Task: estimate the HSE06 result for TlIn2I3 (P21/m).
Answer: calculated smallest valence-to-conduction band separation at the same k-point 2.03 eV

Task: estimate the r2SCAN result for yttrium digermanate (P21/m).
Answer: total magnetic moment per atom 0.00 μB per atom

Task: estimate the the study of doping limits (r²SCAN, against HSE06's band edges) result for Ag2CdGeS4 (Pmn21).
Answer: n-type pinning energy below the CBM 0.36 eV and p-type doping limit relative to the valence band maximum 0.20 eV

Q: What does r2SCAN give for the V_{Ta}⁰ defect in TaNiGe (Pnma)?
A: The ΔM_tot per vacancy is 0.00 μB.

Task: estimate the r²SCAN+rVV10 result for Ca3Pt2Bi3 (Cmcm).
Answer: lowest antisite pair formation energy 1.38 eV

Task: estimate the r2SCAN result for Ti5TaC3 (C2/m).
Answer: crystal density 6.28 g cm⁻³, energy above the lowest-energy combination of other phases 37 meV atom⁻¹, E_coh per atom 6.74 eV/atom and D(EF) 0.54 per eV per atom

Q: What does r2SCAN give for K2NiF4-type Ba2RuO4 (I4/mmm)?
A: The energy cost of O2 loss is 5.05 eV per molecule and the mass of O2 liberated in step 1 per unit mass of starting material is 7.3 %.

Q: What does r2SCAN give for D03 triiron silicide(2 1 0)?
A: The workfunction is 4.34 eV.